DFT results

* CoNi7 (P-6m2, no. 187), neutral boron interstitial, 24-atom supercell: optPBE-vdW DOS within ~0.4 eV of EF 1.473 states/eV per atom, spin polarisation near the Fermi level -63.14 %, net spin magnetic moment per cell 15.54 Bohr magnetons, maximum spin magnetic moment on a single atom 1.715 Bohr magnetons
* Au4Cu2Zn3 (C2/m, no. 12), (001) face, d_slab = 5.9 Å: DFT-HSE06 (remark: doubtful: the k-mesh, or the interpolation on it, may be too coarse) DOS within ~0.2 eV of EF 0.273 states/eV per atom
* YSc2Zn (P4/mmm, no. 123), substitutional nickel on the zinc site, 1 of 8 replaced: DFT-r2SCAN lattice parameter along the a axis 3.332 angstrom, lattice constant c 8.509 angstrom, average distance from the dopant site to its 8 nearest neighbors 2.795 angstrom, ΔV/V (per-atom volumes) -0.851 %
* RhPdZnGa (F-43m, no. 216), (110) face, d_slab = 4.2 Å: DFT-r2SCAN mean distance to the closest neighbouring atom 2.567 angstrom, film thickness measured between the outermost atomic centers 2.434 angstrom, min. internuclear distance 2.537 angstrom
* Zr3FeAl3Si2 (P-62m, no. 189), (10-10) face, d_slab = 5.7 Å: DFT-HSE06 (remark: doubtful: it includes the strain energy of another functional's geometry) surface energy σ 1.68 J/m^2
* Mg4La3Ag4 (Immm, no. 71): DFT-r2SCAN DOS within ~0.4 eV of EF 0.800 states/eV per atom
* Zr5Ge3N (P6_3/mcm, no. 193): HISS DOS within ~0.4 eV of EF 0.334 states/eV per atom
* K2BaMnV2O8 (P-3m1, no. 164), neutral manganese-on-vanadium antisite, 28-atom supercell: DFT-PBEsol net spin magnetic moment per cell 12 Bohr magnetons, maximum spin magnetic moment on a single atom 4.127 Bohr magnetons
* TiFeCuAl (F-43m), (110) surface, 16.6 Å film: DFT-HSE06 calculated VBM–CBM gap 0.00 eV
* Nb3W4Mo4, (100)-oriented slab, slab thickness of about 14 Å, indexed in the ordered cell, W atoms nearest the surface replaced with Ta: HISS DOS within ~0.2 eV of EF 0.690 states/eV per atom
* Sr2HfAlO6 (Fm-3m, no. 225), neutral aluminum-site vacancy, 40-atom supercell, referenced to the pure elements: DFT-r2SCAN defect formation energy 14.75 eV
* A15 V3Sn, substitutional gold on the tin site, 1 of 8 replaced: r2SCAN+SOC DOS within ~0.4 eV of EF 1.205 states/eV per atom
* DyRu3B2 (P6/mmm, no. 191), substitutional carbon on the boron site, 1 of 12 replaced: DFT-r2SCAN DOS within ~0.4 eV of EF 0.727 states/eV per atom, spin polarisation near the Fermi level -6.91 %, net spin magnetic moment per cell 27.87 Bohr magnetons, maximum spin magnetic moment on a single atom 4.982 Bohr magnetons
* Pt6Al3In5Si (R3, no. 146): DFT-PBEsol longitudinal acoustic velocity (polycrystalline average) 4.170 km/s, polycrystalline transverse sound velocity 1.974 km/s, ΘD (elastic) 251.8 K
* La2YGaN (P4/mmm), neutral Ga-on-La antisite, 30-atom cell, from the pure elements: DFT-r2SCAN (remark: doubtful: the cell's symmetry or starting geometry may have kept it from a lower structure) defect formation energy 2.29 eV
* Ba4PdCuZn2 (P-6m2, no. 187): DFT-HSE06 DOS within ~0.2 eV of EF 0.699 states/eV per atom
* Cd6SSe2Te3 (Pmm2), Sb substituting for Se, 1 in 4: PET-OMat-S (machine-learned potential) substitution energy 1.80 eV
* Ag3PtCu2Al10 (Amm2): DFT-r2SCAN crystal density 6.200 g/cm3, mean distance to the closest neighbouring atom 2.685 angstrom, lattice parameter along the a axis 5.593 angstrom, b-axis length 5.584 angstrom, lattice constant c 15.70 angstrom, mean separation ⟨d⟩ between silver and its 12 closest neighbors 2.818 angstrom
* SrTl2O2 (R-3m, no. 166): HSE06+D3(BJ) calculated VBM–CBM gap 2.41 eV
* CoCN2 (P6_3/mmc, no. 194), neutral nitrogen-site vacancy, 32-atom supercell, referenced to the pure elements: DFT-PBEsol defect formation energy 1.27 eV
* Ba2Si (Pnma, no. 62), (010) face, d_slab = 5.3 Å: DFT-r2SCAN mean distance to the closest neighbouring atom 3.257 angstrom, film thickness measured between the outermost atomic centers 3.119 angstrom, min. internuclear distance 3.257 angstrom
* Ca2LaCu4Si4 (Immm), neutral Cu-on-Si antisite (3-fold site), 33-atom cell: DFT-HSE06 DOS within ~0.4 eV of EF 0.336 states/eV per atom
* InS (Pnnm, no. 58), substitutional germanium on the indium site, 1 of 16 replaced: DFT-HSE06 calculated largest spacing between adjacent energy levels near the Fermi level 1.163 eV, calculated energy gap between occupied and unoccupied states 0.000 eV; vs observed: undoped InS (orthorhombic, Pnnm): band gap 1.9 eV
* Y3PtAuAgIn3 (P3, no. 143), neutral silver-on-indium antisite, 27-atom supercell: DFT-r2SCAN (remark: doubtful) DOS within ~0.4 eV of EF 0.449 states/eV per atom
* Ba3SiI2 (Fddd, no. 70), (010) face, d_slab = 10.4 Å: HISS (remark: doubtful: it includes the strain energy of another functional's geometry) surface energy σ 0.28 J/m^2
* ordered InAs0.5Sb0.5 (Pmc2_1, no. 26), (110) face, d_slab = 11.6 Å: HSEsol electron affinity χ 4.05 eV
* Sr2Ca3Bi2O2 (P-4m2): DFT (LDA) V/N 24.5 Å³ per atom
* Sr3SiO5 (P4/ncc), Sb substituting for Si, 1 in 4: DFT-PBEsol net spin magnetic moment per cell 1 Bohr magnetons, maximum spin magnetic moment on a single atom 0.230 Bohr magnetons
* ordered HgS0.5Te0.5 (I-42d, no. 122), substitutional iodine on the sulfur site, 1 of 8 replaced: DFT-PBEsol substitution energy 0.01 eV
* PtTa2Se6, 2D form: DFT-PBEsol DOS within ~0.4 eV of EF 0.192 states/eV per atom
* SnGe4Si (I-4m2, no. 119), (100) face, H-terminated 8.2 Å slab: HSEsol calculated VBM–CBM gap 1.43 eV
* TlHgAsS3 (Cmce, no. 64): PBE0 calculated largest spacing between adjacent energy levels near the Fermi level 3.109 eV, calculated energy gap between occupied and unoccupied states 3.109 eV